DFT results

Calculations on the (100) surface of Pd5Au [C2/m] (6.8 Å film) with DFT-PBEsol yield a surface energy per unit area of 1.6 J m⁻².